We ran PBE on monoclinic Al₆As₂PSb₃ (space group Cm, monoclinic) and found that its CBM effective mass is 0.12 mₑ.
When a 2D sheet of monoclinic HfSSe (space group P2₁/m, monoclinic) (3 layers) is calculated with r²SCAN+D3(BJ) (remark: doubtful: the result may have an error that comes from the set-up or the analysis), the CBM effective mass is 0.43 mₑ.
We ran PBE on Cd2Al3InO8 (space group R-3m) and found that its CBM effective mass is 0.25 mₑ.
We ran PBE on rhombohedral scandium aluminum oxide (ScAlO₃) (space group R3c, rhombohedral) (remark: doubtful) and found that its CBM effective mass is 2.84 mₑ.
We ran PBE+D3(BJ) on trigonal Sn₃Hf₃S₆TeSe₅ (space group P31m, trigonal) (remark: doubtful: the gap is so narrow that the bands may be inverted) and found that its CBM effective mass is 0.53 mₑ.
When a 2D sheet of orthorhombic SiP (2 layers) is calculated with r²SCAN+D3(BJ) (remark: doubtful), the CBM effective mass is 0.26 mₑ.
We ran WC on monoclinic Zn₂SnSiN₄ (space group Pc, monoclinic) and found that its CBM effective mass is 0.18 mₑ.
When triclinic Al₅InP₃As₃ (space group P1, triclinic) is calculated with PBEsol (remark: doubtful), the CBM effective mass is 0.32 mₑ.
When monoclinic In₂Ga₂AlPAs₄ (space group Cm, monoclinic) is calculated with PBEsol, the CBM effective mass is 0.04 mₑ.
When rhombohedral LiBiHfTiO₆ (space group R3, rhombohedral) is calculated with PBEsol, the CBM effective mass is 0.85 mₑ.
We ran PBE on GaAl3B2As5P (space group Cm) (remark: doubtful: the gap is so narrow that the bands may be inverted) and found that its CBM effective mass is 0.27 mₑ.
When monoclinic W₃MoS₅TeSe₂ (space group Pm, monoclinic) is calculated with GLLB-SC (remark: doubtful), the CBM effective mass is 0.57 mₑ.
We ran r²SCAN+D3(BJ)-ATM on monoclinic Ti₃F₆Br₅Cl (space group C2, monoclinic) and found that its CBM effective mass is 1.50 mₑ.
We ran PBE on orthorhombic MgZnSiO₄ (space group Imma, orthorhombic) and found that its CBM effective mass is 0.33 mₑ.
We ran r²SCAN+D3(BJ) on a sheet of 2H-PbI2 (space group P-3m1) (2 layers) and found that its CBM effective mass is 0.27 mₑ.
When InGa4P5 (space group R3m) is calculated with LDA, the CBM effective mass is 0.19 mₑ.
We ran PBE on monoclinic WTeS (space group C2/m, monoclinic) (remark: doubtful) and found that its CBM effective mass is 0.50 mₑ.
We ran PBEsol on orthorhombic sodium lithium silver chloride (NaLiAg₂Cl₄) (space group Pmm2, orthorhombic) and found that its CBM effective mass is 0.36 mₑ.
We ran PBEsol on hexagonal potassium sodium antimonide (K₂NaSb) (space group P6₃mc, hexagonal) and found that its CBM effective mass is 0.09 mₑ.
When ZnCdTiSnO6 (space group R3) is calculated with mBJ (remark: doubtful), the CBM effective mass is 1.41 mₑ.
When NiO8ICl (space group R3) is calculated with rVV10, the CBM effective mass is 0.65 mₑ.
When monoclinic Ba₃PbS₂O₁₀ (space group Cm, monoclinic) is calculated with PW91, the CBM effective mass is 1.35 mₑ.
When monoclinic scandium aluminum nitride (Sc₃Al₂N₅) (space group C2/m, monoclinic) is calculated with r2SCAN, the CBM effective mass is 0.36 mₑ.
We ran optB88-vdW on rhombohedral LaAlO₃ and found that its CBM effective mass is 0.92 mₑ.